zinc-blende BP (F-43m), substitutional fluorine impurity at the phosphorus site, -1 charge state, spin 1/2, F relaxed off-center
functional: GGA-PBEsol
remark: from a small supercell, whose images affect the defect strongly
minimum principal value of the onsite force-constant tensor Φ_ii of the fluorine atom: 2.9 eV/Å²
on-site force constant of F along the intermediate principal axis: 3.2 eV/Å²
on-site spring constant k_max of fluorine in the direction of greatest stiffness: 20.7 eV/Å²